Simulation summary

With G0W0+BSE, we obtain for tetragonal LiAgBa$_{2}$Te$_{2}$F$_{2}$ (P$\bar{4}$m2) (sheared by +6.75% between the [001] and [100] axes) a median energy of the optical transitions of 6.079 eV.